formula; symmetry; system; theory; remark; result
monoclinic barium acetylide (BaC2); C2/c; -; r²SCAN; -; elastic Debye temperature 171.8 K
Mg2Bi2S4BrCl; Cm; -; B3LYP+SOC; -; calculated smallest direct gap 2.904 eV
Sn8GeSi; I-4; -; MACE-MPA-0 (machine-learned potential); -; formation energy 0.05 eV/atom
Ti4RhAu3; I4/mmm; -; optPBE-vdW; -; density of states within about 0.2 eV of the Fermi level 1.210 states/eV per atom
orthorhombic MoLaN3; Ama2; -; HSE; -; calculated band gap 1.86 eV
orthorhombic Ni2Re; Cmcm; -; HSE; -; lowest optical phonon at the zone centre (negative if imaginary) 123.2 cm⁻¹
monoclinic AlB2N3; Cm; uniaxial [100] strain of -2%; rev-vdW-DF2; -; "energy relative to the unstrained cell 2.745 meV/atom; uniaxial stress, positive in tension -4.921 GPa"
L12 Ru3Nb; Pm-3m; -1.6% equibiaxial strain in (111); HSE; without LO-TO splitting; highest zone-center phonon 226 cm-1
orthorhombic HfSc2S4; Cmmm; -; SG4; -; density of states within about 0.2 eV of the Fermi level 0.398 states/eV per atom
monoclinic PtSnO4; P2/m; -; MACE-MPA-0 (machine-learned potential); doubtful; "shear modulus (Hill average) 72.03 GPa; Young's modulus (Hill average) 189.9 GPa; Poisson's ratio (Hill average) 0.318; longitudinal speed of sound in a polycrystal 5.579 km/s; transverse speed of sound in a polycrystal 2.881 km/s; elastic Debye temperature 418.9 K"
orthorhombic AgPdO2; Pmmm; -2% equibiaxial strain in (001); rev-vdW-DF2; -; volume 13.5 Å³/atom
cubic V3Hf; Fm-3m; -; HSE; -; "density of states within about 0.2 eV of the Fermi level 1.091 states/eV per atom; mean Fermi velocity 4.479 10⁵ m/s"
V6WSn; Pm-3; -; r²SCAN; -; formation energy -0.05 eV/atom
rhombohedral In3BSbAs3; R3m; -; optB86b-vdW; -; density of states within about 0.2 eV of the Fermi level 0.034 states/eV per atom
rhombohedral SnGe3S2Se2; R3m; -; GGA-PBEsol; -; "lattice constant a 3.904 Å; lattice constant c 39.43 Å; density 5.347 g/cm³; mean distance to the nearest neighbour 2.663 Å; shortest distance from Se to its first shell of neighbours 2.669 Å; longest distance from Se to its first shell of neighbours 2.923 Å"
rhombohedral Sc2BiLaO6; R3; -; r²SCAN+D3(BJ)-ATM; -; electron effective mass 0.67 m_e
tetragonal AsVO4; I41/amd; -; r²SCAN; -; electron effective mass 0.74 m_e
LaRh2Si2C; I4/mmm; on the lattice of LaRh2Si2N; MACE-MPA-0 (machine-learned potential); -; lowest optical phonon at the zone centre (negative if imaginary) 69.08 cm⁻¹
LiLuTe2; R-3m; -; r²SCAN-L; -; calculated band gap 1.36 eV
Mg2Pd3Sb; P-3m1; -; HSE; without LO-TO splitting; highest zone-center phonon 256 cm-1
trigonal VMoCr2N4; P3m1; +1.6% equibiaxial strain in (0001); r²SCAN; -; "lattice constant a 2.804 Å; lattice constant c 10.45 Å; density 7.162 g/cm³; mean distance to the nearest neighbour 2.069 Å; shortest distance from N to its first shell of neighbours 2.040 Å; longest distance from N to its first shell of neighbours 2.136 Å"
Sr2SnO2SeS; Cm; -1% biaxial strain in the (100) plane; LDA; -; calculated band gap 1.88 eV
tetragonal AuPd2Sc; P4/mmm; -; PET-OMat-S (machine-learned potential); without LO-TO splitting; highest zone-center phonon 192 cm-1
tetragonal Al4Ga2PdLa; P4/mmm; -; r²SCAN; -; density of states within about 0.2 eV of the Fermi level 0.212 states/eV per atom
orthorhombic Ga2B3P5; Imm2; -; TASK; -; electron effective mass 0.30 m_e
cubic Pd3Si; Pm-3m; with the lattice vectors of Ni3Si; r²SCAN; -; lowest optical phonon at the zone centre (negative if imaginary) 234.7 cm⁻¹
TaNb; Cmmm; -; N12-SX; -; calculated band gap 0.00 eV
cubic silver tetracyanoborate (AgBC4N4); P-43m; -; vdW-DF3-opt2; -; calculated smallest direct gap 4.313 eV
InAl2P3; I-4m2; at 8 GPa; WC; -; calculated smallest direct gap 1.569 eV
cubic copper(I) arsenide (Cu3As); Pm-3m; -; M11; -; calculated band gap 5.79 eV
tetragonal Ni2Zr2Y; I4/mmm; -; GGA-PBEsol; -; bulk modulus 108 GPa
monoclinic TaNb2HfC4; P2/m; -; vdW-DF; -; volume 11.9 Å³/atom